Calculated properties

crystal; symmetry; method; remark; maximum zone-center phonon frequency (no LO-TO splitting) [cm⁻¹]
Ca-In-Bi compound Ca2InBi5; I4/mmm; vdW-DF2; without LO-TO splitting; 106